First-principles data

O-terminated TiN(111) with 1 ML O on the sites of the next N layer and H on 1/3 of the O atoms, MoO2Br2 adsorbed, slab cell with a surface area of 0.93 nm² by RPBE//r2SCAN+rVV10 (remark: not checked against measurements; crowded by its periodic images; the adsorbed molecule is an ion) -> adsorption energy of the intact molecule, negative when bound -0.11 eV
methylated amorphous SiO2 (a model of SiOCH), with 2.8 Si-CH3 and 1.4 OH per nm², 3-hexyne adsorbed, 1.45 nm² cell by ωB97M-V//r2SCAN+rVV10 (remark: not checked against measurements; one patch of a glass that a learned potential made; the slab may have a lower form) -> adsorption energy of the intact molecule, negative when bound -0.79 eV
D019 Al3Y(0001) with 16.0 O atoms per nm², deposited at random and annealed, mean value from 2 model surfaces, 137 Å² per periodic surface cell by r²SCAN (remark: not checked against measurements) -> k∥-conserving fraction of electron reflection 0.47, electron interband reflection coefficient 0.40
formation of [InF3(OH)(H2O)2]⁻ from aqueous [InF3(H2O)4] with release of H2O and H⁺ by DLPNO-CCSD(T)/CBS//B3LYP-D4 plus ωB97M-V/SMD solvation with no outer waters and a literature proton hydration energy (remark: the same calculation in ωB97M-V/SMD missed its lab check; the method's mean absolute error on like measurements is 4.4 log units) -> acidity constant pK_a at 25 °C 4.2